DFT results

crystal  space group  system  expt.  method  calculated minimum direct band gap [eV]
WMo2Se2Te4  P-6m2  -1.5% biaxial strain in the (0001) plane  -  HSE06 hybrid DFT  1.103
Au2CaO4  I41/a  -  -  AM05  1.679
BiCu2CsCl6  R-3  at a pressure of 1 GPa  -  HSE06 hybrid DFT  3.637
Mg4Hg2Te3S3  P1  -  -  HSE06 hybrid DFT  1.903
AgSr2P  R-3m  -  -  HSE06 hybrid DFT  1.296
3R-MoSSe  R3m  (0001)-plane biaxial strain: -1.5%  -  rev-vdW-DF2  1.767
rhombohedral barium titanate  -  -1.6% uniaxial strain parallel to [1-100]  unstrained BaTiO3 (tetragonal, P4mm): smallest direct gap 3.13 eV (single crystal, 298 K, from k^2 extrapolation, optical absorption edge)  r2SCAN meta-GGA  2.975
potassium cyanamide  C2/m  -  -  r2SCAN0  5.639